Computed values

1. TiMo3 in Fm-3m, #225: PBEsol+SOC enthalpy of formation -0.1 eV per atom